Simulation summary

zinc(II) selenide (ZnSe), H_i–Cl_Se pair, charge state 0, C_2v symmetry / r2SCAN / H–Zn separation averaged over 2 neighbours of the defect's hydrogen atom (64-site supercell, single-k-point sampling) 1.693 angstrom / Cl–Zn separation averaged over 2 neighbours of the defect's chlorine atom (64-site supercell, single-k-point sampling) 2.367 angstrom / total magnetic moment (spin contribution) 0 Bohr magnetons